compound	symmetry	functional	λ_dip (reflectance) [nm]	R at the reflectance dip [%]
Sc4PdCu3	P4/mmm	r2SCAN	470	26
BaPdIn	P2_13	r2SCAN	390	38